With r²SCAN+D3(BJ), we obtain for HfZrSe$_2$Te$_2$ (Cm) a lattice constant a of 6.704 Å, a lattice constant b of 3.876 Å, a lattice constant c of 12.98 Å, a density of 6.726 g/cm³, a mean distance to the nearest neighbour of 2.746 Å and a mean distance from Te to its 3 nearest neighbours of 2.895 Å.
With DFT (r2SCAN), we obtain for RuPd$_2$NiGe$_2$ (P4$_2$/nmc) a lattice constant a of 3.695 Å, a lattice constant c of 12.68 Å, a density of 9.935 g/cm³, a mean distance to the nearest neighbour of 2.421 Å and a shortest distance between two atoms of 2.414 Å.